When Sr2Au4ZnGa3 (P-4m2) is calculated with r2SCAN, the ε2 at 0.5 eV excluding the intraband (Drude) term is 72, the ε2 at 0.75 eV excluding the intraband (Drude) term is 31, the ε2 at 1 eV excluding the intraband (Drude) term is 28, the ε2 at 1.25 eV excluding the intraband (Drude) term is 30, the ε2 at 1.5 eV excluding the intraband (Drude) term is 26 and the ε2 at 2 eV excluding the intraband (Drude) term is 20. We ran r²SCAN shifted to the HSE06 gap on α-O6P2Zn and found that its E_onset (direct absorption, α = 1/μm) is 7.41 eV, its calculated absorption onset relative to the band gap is 0.33 eV, its E_onset (direct absorption, α = 10/μm) is 8.71 eV, its direct contribution to the absorption coefficient at 589 nm is 0.00 per μm and its ideal solar conversion efficiency of a 0.5 micron thick PV cell without phonon-assisted absorption is 0.0 %. We ran r²SCAN+U+rVV10 on C12H24Ca2N6NiO24 (P-1) and found that its volume per atom is 9.4 Å³ per atom. When NaSCN·2H2O (P-1) is calculated with r²SCAN+rVV10, the modulus of elasticity in shear is 6.8 GPa, the Young's modulus is 18.1 GPa, the Poisson ratio (ν) is 0.34, the mass per unit volume is 1.59 g/cc, the inverse volume compressibility is 18.6 GPa and the universal anisotropic index is 0.79.